1. Ca2Co2AgAuGe4 [C222]: r2SCAN (remark: not the ground state; doubtful) polycrystalline transverse sound velocity 2.487 km s⁻¹, Debye temperature from elastic wave velocities 311.4 K
2. CdHgZn3Se5 [Imm2, orthorhombic]: PBEsol polycrystalline transverse sound velocity 1.892 km s⁻¹, Debye temperature from elastic wave velocities 217.2 K
3. Li2SiTe3 [Cc]: PBEsol polycrystalline transverse sound velocity 1.335 km s⁻¹, Debye temperature from elastic wave velocities 146.1 K
4. Hf2ZrAu3Ag3Zn3 [Imm2, orthorhombic]: PET-OMat-S (machine-learned potential) polycrystalline transverse sound velocity 1.382 km s⁻¹, Debye temperature from elastic wave velocities 178.6 K